Computed values

Crystal  Space group  Case  Theory  Remark  Net spin on the atom (in its Voronoi cell) [electrons]
monoclinic hafnium(IV) oxide  P21/c, no. 14  F on the O site, charge 0, spin 1/2, on the O site with 3 Hf at a mean 2.08 Å, about C1 symmetry, nucleus: F with 3 Hf at 2.18 to 2.26 Å and 1 O at 2.48 Å, part of the defect, 2.21 Å from the atom with the most spin  PBEsol on HSE06 geometries  -  0.009
zinc-blende GaAs  F-43m  F on As's site, charge +1, spin 1/2, about Cs symmetry, nucleus: Ga with 3 As at 2.40 to 2.42 Å, 4.21 Å from the atom with the most spin  DD-PBE0 on HSE06 geometries  this charge is never the stable one  0.085
β-trisilicon tetranitride  -  Ti on the Si site paired with a N vacancy defect, charge -3, spin 1, on the N site with 3 Si at a mean 1.74 Å, about Cs symmetry, nucleus: Si with 4 N at 1.67 to 1.77 Å, 2.95 Å from the atom with the most spin, mean of 2 alike  PBEsol on HSE06 geometries  the ground state is unsure  0.029
c-elemental silicon  -  substitutional Zn paired with a C interstitial, charge -1, spin 1/2, about C2v symmetry, nucleus: Si with 4 Si at 2.36 to 2.37 Å, 4.99 Å from the atom with the most spin, mean of 4 alike  r2SCAN on HSE06 geometries  a lower, rearranged state exists  0.002